DFT results

* Ti (P6$_{3}$/mmc), diffusion of interstitial Cu: r2SCAN meta-GGA (remark: not checked against measurements) dissolution energy of Cu at the rate-limiting saddle point (reference: bulk copper) 2.21 eV
* MoSi$_{2}$ (I4/mmm), diffusion of interstitial Ta: optB86b-vdW on r²SCAN geometries (remark: not checked against measurements; may not be converged with the cell's size) dissolution energy of Ta at the rate-limiting saddle point (reference: bulk tantalum) 8.56 eV
* Ta (Im$\bar{3}$m), diffusion of interstitial Ru: PBEsol on r²SCAN geometries (remark: not checked against measurements; a lower path may be missing) dissolution energy of Ru at the rate-limiting saddle point (reference: bulk ruthenium) 3.68 eV
* Hf (P6$_{3}$/mmc), diffusion of interstitial Ru: RPBE on r²SCAN geometries (remark: not checked against measurements; a lower path may be missing) dissolution energy of Ru at the rate-limiting saddle point (reference: bulk ruthenium) 1.84 eV
* TiB2 (P6/mmm), Co migration by the interstitial mechanism: RPBE on r²SCAN geometries (remark: not checked against measurements; may not be converged with the cell's size) dissolution energy of Co at the rate-limiting saddle point (reference: bulk cobalt) 7.12 eV
* Zr (P6$_{3}$/mmc), diffusion of interstitial Cu: optB86b-vdW on r²SCAN geometries (remark: not checked against measurements; a lower path may be missing) dissolution energy of Cu at the rate-limiting saddle point (reference: bulk copper) 1.76 eV
* WSi$_{2}$ (I4/mmm), diffusion of interstitial Mo: r2SCAN meta-GGA (remark: not checked against measurements; may not be converged with the cell's size) dissolution energy of Mo at the rate-limiting saddle point (reference: bulk molybdenum) 9.71 eV
* ZrB$_{2}$ (P6/mmm), diffusion of interstitial Ru: r2SCAN meta-GGA (remark: not checked against measurements; may not be converged with the cell's size) dissolution energy of Ru at the rate-limiting saddle point (reference: bulk ruthenium) 11.12 eV